First-principles data

* RhCu8 in I4/mmm: r2SCAN volume 11.8 Å³ per atom
* InGaAl2Sb3As in Cm, #8: LDA volume 28.1 Å³ per atom